Simulation summary

1. Rb3NbO8 (I-42m): r2SCAN me* 2.48 m0
2. LaBiAl2O6 (I-42m), -1.5% uniaxial strain along [001], other dimensions held: LAK me* 0.32 m0
3. ordered PbS0.2Se0.4Te0.4 (R3m): optB88-vdW (remark: doubtful) me* 0.14 m0
4. 4H-silicon carbide, +2% biaxial strain in the (0001) plane, other dimensions held: PBE (remark: doubtful: the result may have an error that comes from the set-up or the analysis) me* 0.35 m0; vs measured: unstrained SiC (4H, P63mc): electron mass 0.36 m_e (300 K)